AM05 predicts that the neutral point defect Va(Pb) (11-fold site) in orthorhombic Pb4F7I [Cmcm] (vs. pure elements, 24 atoms/cell) (remark: doubtful: it includes the strain energy of another functional's geometry) has a formation enthalpy of 6.15 eV. HSE06 predicts that tetragonal NbCuAl (100) [I4mm] (film 8.6 angstroms in thickness) has a work function φ of 3.76 eV. vdW-DF2 gives the point defect Sr(Ba) in hexagonal BaPdGa [P63/mmc] (25% Sr doping) a density of states N(E) averaged over approximately EF ± 0.4 eV of 0.796 states/eV per atom. PBEsol predicts that hexagonal Ti3Sn (0001) (film 4.7 angstroms in thickness) has a work function φ of 4.34 eV.